Simulation summary

According to LDA, Mo2ReS5Te [Cm, monoclinic] has a density of electronic states g(E) within roughly 0.4 eV on either side of the Fermi level of 0.362 states/eV per atom. At the HSE level, Pd5Cd [P2/m, monoclinic] shows a density of electronic states g(E) within roughly 0.4 eV on either side of the Fermi level of 0.651 states/eV per atom. According to TM, Zr2Ge [I4/mcm] has a density of electronic states g(E) within roughly 0.4 eV on either side of the Fermi level of 0.550 states/eV per atom. At the LDA level, BaSr2ZrAl2O9 [P-3m1, trigonal] (ε_biax = +0.5% in the (0001) plane) shows a density of electronic states g(E) within roughly 0.4 eV on either side of the Fermi level of 0.634 states/eV per atom. According to v2-sregTM, CaNi4O8 [R-3m, rhombohedral] (-0.5% strain applied along the [0001] axis) has a density of electronic states g(E) within roughly 0.4 eV on either side of the Fermi level of 0.427 states/eV per atom, a spin polarization ratio near the Fermi energy of 26.24 % and a highest spin magnetic moment among all atomic sites of 1.537 μ_B. According to r²SCAN, MnRh2In [R-3m, rhombohedral] has a density of electronic states g(E) within roughly 0.4 eV on either side of the Fermi level of 0.439 states/eV per atom and a highest spin magnetic moment among all atomic sites of 4.147 μ_B. At the GGA-PBEsol level, Zr3Ir6FeCo2 [C2/m] (remark: not the ground state) shows a density of electronic states g(E) within roughly 0.4 eV on either side of the Fermi level of 0.968 states/eV per atom, a spin polarization ratio near the Fermi energy of -13.86 %, a modulus of rigidity (Hill average) of 133.6 GPa, an E_VRH of 341.1 GPa, a maximum zone-centre vibrational frequency of the computational cell of 251.2 cm-1 and a highest spin magnetic moment among all atomic sites of 2.018 μ_B. At the r²SCAN level, ordered PdTe1.75Se0.25 [P3m1, trigonal] shows a density of electronic states g(E) within roughly 0.4 eV on either side of the Fermi level of 0.449 states/eV per atom, a maximum zone-centre vibrational frequency of the computational cell of 184.6 cm-1 and a ΔE_mix vs. P-3m1 PdTe2 and P-3m1 PdSe2 of 3.568 meV atom⁻¹. According to HISS, SrCaNi2Ag2Si4 [C222, orthorhombic] has a density of electronic states g(E) within roughly 0.4 eV on either side of the Fermi level of 0.358 states/eV per atom, a modulus of rigidity (Hill average) of 49.35 GPa, an E_VRH of 126.7 GPa, a maximum zone-centre vibrational frequency of the computational cell of 372.0 cm-1, a Poisson's ratio (Voigt–Reuss–Hill average) of 0.284 and a polycrystalline longitudinal sound velocity of 5.492 km s⁻¹. According to PBEsol+SOC, YAl3C3 [P6_3/mmc, hexagonal] (in the ScAl3C3 lattice) has a density of electronic states g(E) within roughly 0.4 eV on either side of the Fermi level of 0.059 states/eV per atom. At the HISS level, oP10-chromium tetraboride shows a density of electronic states g(E) within roughly 0.4 eV on either side of the Fermi level of 0.060 states/eV per atom. At the GGA-PBEsol level, LiMgLaPd2 [F222, orthorhombic] shows a density of electronic states g(E) within roughly 0.4 eV on either side of the Fermi level of 0.453 states/eV per atom, a maximum zone-centre vibrational frequency of the computational cell of 392.8 cm-1 and a ΔE_mix vs. I4/mmm Mg2LaPd2 and I4/mmm Li2LaPd2 of -19.37 meV atom⁻¹. According to LDA, CaY2Pt2Au [I4mm] has a density of electronic states g(E) within roughly 0.4 eV on either side of the Fermi level of 0.566 states/eV per atom. According to mBEEF, ordered MoS1.5Se0.5 [Imm2, orthorhombic] has a density of electronic states g(E) within roughly 0.4 eV on either side of the Fermi level of 0.515 states/eV per atom. At the GGA-PBEsol level, TaSbO [P2_1/c, monoclinic] shows a density of electronic states g(E) within roughly 0.4 eV on either side of the Fermi level of 0.480 states/eV per atom. According to LDA, Nb4Mo3Pt [Pmmm, orthorhombic] has a density of electronic states g(E) within roughly 0.4 eV on either side of the Fermi level of 0.752 states/eV per atom.